Formula & Space group & System & Method & Result \\
\hline
trigonal PtNiAl$_{3}$ & P3m1, #156 & neutral missing Al atom (site 6 of 9), 45-atom host supercell & hybrid DFT (HSE06) & average DOS within approximately ±0.4 eV of the Fermi level 0.224 states/eV per atom \\
Ca5GaGe2 & I4/mcm & - & r2SCAN+SOC & average DOS within approximately ±0.4 eV of the Fermi level 0.600 states/eV per atom \\
mitrofanovite Pt3Te4 & R-3m & V substituting for Pt (next to 3 Pt and 3 Te), 1 in 12 & HSE12s & average DOS within approximately ±0.4 eV of the Fermi level 0.272 states/eV per atom \\
half-Heusler MnRhSb & - & - & DFT (r2SCAN) & average DOS within approximately ±0.4 eV of the Fermi level 0.587 states/eV per atom; spin polarization P close to the Fermi level 2.73 %; max. atomic spin moment m$_{s}$ 4.029 Bohr magnetons \\
tetragonal Hf$_{3}$Ge$_{2}$ & P4/mbm, #127 & - & vdW-DF-cx & average DOS within approximately ±0.4 eV of the Fermi level 0.669 states/eV per atom \\
rock-salt hafnium(III) nitride & Fm$\bar{3}$m, #225 & Li dopant on a Hf site, 12.5% Li doping & hybrid DFT (HSE06) & average DOS within approximately ±0.4 eV of the Fermi level 0.182 states/eV per atom \\
Hf3ZrO & Pm-3m & - & hybrid DFT (HSE06) & average DOS within approximately ±0.4 eV of the Fermi level 0.533 states/eV per atom; G$_{H}$ 83.74 GPa; Hill-averaged Young's modulus 208.9 GPa; C11 214.1 GPa; C12 99.52 GPa; C44 108.0 GPa \\
tetragonal MgCu$_{4}$Zn$_{3}$ & P4/mmm, #123 & In dopant on a Zn site (site 3 of 3), substituted fraction x = 1/12 & DFT (r2SCAN) & average DOS within approximately ±0.4 eV of the Fermi level 0.248 states/eV per atom \\